Calculated properties

| formula | case | theory | remark | desorption energy (E_des) of the etch product [eV] |
|---|---|---|---|---|
| bare bixbyite In2O3(111) | reaction InCl3(CO)* + 3 H* (on O) → In vacancy holding 3 H + InCl3(CO)(g) at a top In atom (originally bonded to 5 O), 1.78 nm² cell | rev-vdW-DF2//r2SCAN+rVV10 | not checked against measurements; a state may be metastable; the last uptake includes an O atom's return to its site | 2.07 |
| fluorinated (110) face of rutile-phase SnO2 carrying 9.3 fluorine atoms per square nanometer | reaction Sn(acac)3* + F* → Sn vacancy + SnF(acac)3(g) at a top Sn atom (originally bonded to 5 O and 1 F), in-plane supercell area: 1.29 nm2 | rev-vdW-DF2//r2SCAN+rVV10 | not checked against measurements; a state may be metastable; crowded by its periodic images; sensitive to the slab's thickness | 2.92 |
| NiCl2(10-14) | reaction Ni(THF)* + 2 Cl* → Ni vacancy + NiCl2(THF)(g) at a top Ni atom (originally bonded to 5 Cl), 1.44 nm² cell | ωB97M-V//r2SCAN+rVV10 | not checked against measurements | 3.53 |
| HfF4(100) | reaction Hf(OCH3)* + 3 F* → Hf vacancy + HfF3(OCH3)(g) at a top Hf atom (originally bonded to 6 F), 1.52 nm² cell | HSE06-D3(BJ)//r2SCAN+rVV10 | not checked against measurements | 3.64 |
| LiF (100) surface | reaction Li(HCOO)* → Li vacancy + Li(HCOO)(g) at a top Li atom (originally bonded to 5 F), in-plane supercell area: 1.18 nm2 | rev-vdW-DF2//r2SCAN+rVV10 | not checked against measurements | 2.80 |
| SrF2 (111) surface | reaction SrH* + F* → Sr vacancy + SrHF(g) at a top Sr atom (originally bonded to 7 F), in-plane supercell area: 1.29 nm2 | ωB97M-V//r2SCAN+rVV10 | not checked against measurements | 6.61 |
| fluorinated α-Al2O3(0001), θ(F) = 10.2 nm⁻² | reaction Al(acac)* + 2 F* → Al vacancy + AlF2(acac)(g) at a top Al atom (originally bonded to 3 F and 3 O), reconstructed surface, 1.37 nm² cell | HSE06-D3(BJ)//r2SCAN+rVV10 | not checked against measurements; the starting site has a lower form; the surface has many rebuilt forms, and lower ones may exist | 5.05 |
| F-terminated β-Ga2O3(010) (11.6 F/nm²) | reaction Ga(acac)2* + F* → Ga vacancy + GaF(acac)2(g) at a top Ga atom (originally bonded to 3 F and 2 O), in-plane supercell area: 1.37 nm2 | HSE06-D3(BJ)//r2SCAN+rVV10 | not checked against measurements; a state may be metastable; the surface is metastable, as it has a lower form | 4.57 |
| a-HfO2 with an areal fluorine density of 6.7×10¹⁴ cm⁻² | reaction Hf(OCH3)3* + F* → Hf vacancy + HfF(OCH3)3(g) at a top Hf atom (originally bonded to 5 F and 1 O), in-plane supercell area: 1.19 nm2 | RPBE//r2SCAN+rVV10 | not checked against measurements; one patch of a glass that a learned potential made; the surface is metastable, as it has a lower form | 2.03 |
| amorphous AlF3 | reaction Al(CH3)3* → Al vacancy + Al(CH3)3(g) at a top Al atom (originally bonded to 5 F), in-plane supercell area: 1.39 nm2 | r2SCAN+rVV10 | not checked against measurements; a state may be metastable; one site of one small amorphous model | 2.34 |
| GaF3(01-12) at its fivefold site | reaction Ga(Me2amd)2* + F* → Ga vacancy + GaF(Me2amd)2(g) (Me2amd = N,N'-dimethylacetamidinate) at a top Ga atom (originally bonded to 5 F), 2.01 nm² cell | HSE06-D3(BJ)//r2SCAN+rVV10 | not checked against measurements; a state may be metastable | 4.30 |
| amorphous AlOF | reaction Al(OCH3)* + 2 F* → Al vacancy + AlF2(OCH3)(g) at a top Al atom (originally bonded to 4 F and 2 O), in a rebuilt form of the surface, 1.39 nm² cell | rev-vdW-DF2//r2SCAN+rVV10 | not checked against measurements; one site of one small amorphous model | 5.07 |